## ZnSnAsP in #24, +1.2% uniaxial strain along [100]
r2SCAN results
m$_h$* (harmonic average over directions): 0.127 m₀
strain energy: 0.706 meV/atom
uniaxial normal stress (compression negative): 0.836 GPa

## GeCO$_4$ in #82
vdW-DF-cx results
remark: doubtful
m$_h$* (harmonic average over directions): 2.696 m₀

## ZnO in #156, +1.2% biaxial strain in the (0001) plane
BLYP results
m$_h$* (harmonic average over directions): 0.442 m₀
strain energy: 3.331 meV/atom
mean in-plane stress σ$_∥$ (positive = tensile): 2.893 GPa
experimental value: unstrained ZnO (P63mc): hole mass 0.59 m_e (overall value)

## CrMn2Cl6 in C2/m
r²SCAN+rVV10 results
m$_h$* (harmonic average over directions): 3.706 m₀
largest local magnetic moment (spin contribution): 4.527 Bohr magnetons

## Ca$_2$MnBr$_6$ in #148
r²SCAN+rVV10 results
remark: doubtful
m$_h$* (harmonic average over directions): 4.672 m₀

## ZnSe in #136, +1.5% biaxial strain in the (100) plane, other dimensions held
r2SCAN results
m$_h$* (harmonic average over directions): 0.431 m₀
strain energy: 4.617 meV/atom
mean in-plane stress σ$_∥$ (positive = tensile): 2.117 GPa
experimental value: unstrained ZnSe (zincblende, F-43m): hole mass 0.6 m_e

## Na2AuCuSe2 in C2/m
SG4 results
m$_h$* (harmonic average over directions): 0.788 m₀

## GaBN$_2$ in #115, +1% uniaxial strain along [110]
r2SCAN results
remark: doubtful: the result may have an error that comes from the set-up or the analysis
m$_h$* (harmonic average over directions): 0.567 m₀

## Ba$_2$Ag$_2$S$_2$Se in #12
r²SCAN+D3(BJ) results
m$_h$* (harmonic average over directions): 0.857 m₀

## AsSe2 in C2
LDA results
m$_h$* (harmonic average over directions): 0.525 m₀

## Ag2InBS4 in I-4
r2SCAN results
m$_h$* (harmonic average over directions): 0.779 m₀

## HfMo$_2$S$_8$ in #164
TASK results
m$_h$* (harmonic average over directions): 0.753 m₀

## Ba$_2$Hg$_4$Si$_3$GeO$_{14}$ in #6
PBEsol results
m$_h$* (harmonic average over directions): 2.295 m₀

## HgCd$_3$S$_4$ in #160, on the lattice of HgZn3S4
AM05 results
m$_h$* (harmonic average over directions): 0.286 m₀

## Pb$_3$SnTe$_4$ in #12, -0.5% biaxial strain in the (001) plane
r2SCAN results
m$_h$* (harmonic average over directions): 0.103 m₀
strain energy: 0.481 meV/atom
mean in-plane stress σ$_∥$ (positive = tensile): -0.438 GPa

## C$_{24}$H$_{20}$Si in #114, -0.5% biaxial strain in the (110) plane
r²SCAN+D3(BJ)-ATM results
m$_h$* (harmonic average over directions): 2.723 m₀

## Mg2C in Fm-3m, -0.75% biaxial strain in the (001) plane
TASK results
m$_h$* (harmonic average over directions): 0.698 m₀

## RbIBr in #8
r2SCAN results
remark: doubtful
m$_h$* (harmonic average over directions): 0.498 m₀

## RbAlSe$_2$O$_8$ in #164
HSE06 results
remark: doubtful
m$_h$* (harmonic average over directions): 1.978 m₀

## orthorhombic HgO, +1.5% uniaxial strain along [100], other dimensions held
rev-vdW-DF2 results
m$_h$* (harmonic average over directions): 1.271 m₀
strain energy: 1.086 meV/atom
uniaxial normal stress (compression negative): 1.728 GPa

## SnCl$_2$F in #139, at 4 GPa
r2SCAN results
remark: doubtful
m$_h$* (harmonic average over directions): 0.436 m₀

## cubic KTaO$_3$
SCAN+rVV10 results
remark: doubtful
m$_h$* (harmonic average over directions): 1.458 m₀

## Y$_3$ScO$_6$ in #146
PBEsol results
remark: doubtful
m$_h$* (harmonic average over directions): 2.617 m₀

## MgZn$_3$Se$_4$ in #9
PBEsol results
m$_h$* (harmonic average over directions): 0.332 m₀
configurational energy relative to the ordered Cm structure containing 42% unlike pairs: -1.339 meV/atom